Calculated properties

La6SeS5 in C2/m | r2SCAN+rVV10 | bulk modulus 85 GPa
TbWO4Br in P-1 | r2SCAN | bulk modulus 47 GPa
LaZn2In in Cmcm | r2SCAN | bulk modulus 65 GPa
Cu5Ga in P-62m | r2SCAN | bulk modulus 155 GPa